Simulation summary

When RuNi in C2/m, No. 12 (constrained to the RuRh lattice) is calculated with GGA-PBEsol, the calculated band gap is 0.00 eV.

We ran HSE06@PBE on Li6NI3 in I4/m and found that its calculated band gap is 3.61 eV.

When Hf3VC2N2 in R3m, No. 160 is calculated with r²SCAN, the calculated band gap is 0.00 eV.

We ran LDA on GeScInSe4 in I-4m2, No. 119 (+1% isotropic strain within the (001) plane) and found that its calculated band gap is 0.00 eV.